Compound  Symmetry  System  Theory  Remark  Charge-state transition level (+3/+1) referenced to the VBM [eV]  Charge-state transition level (+3/+1) under the CBM [eV]  Charge-state transition level (+1/-1) referenced to the VBM [eV]  Charge-state transition level (+1/-1) under the CBM [eV]
Al1 Ga3 P4  I-42m  phosphorus vacancy defect (Vac_P)  DD-RSH-CAM  further charges may be stable  0.22  2.15  1.40  0.97